Simulation summary

With DFT (r2SCAN), we obtain for Ta4FeCu3 (P4/mmm) a theoretical electronic band gap of 0.00 eV.